r²SCAN run on Sc3RhB2 in Pnma, No. 62 finished: energy of formation = -0.44 eV per atom
r²SCAN run on YPtB in Pbca, No. 61 finished: energy of formation = -0.82 eV per atom
r²SCAN run on LaZrO2 in P-4m2 finished: energy of formation = -2.85 eV per atom
r²SCAN+rVV10 run on ZrSeS in P2/m finished: energy of formation = -1.68 eV per atom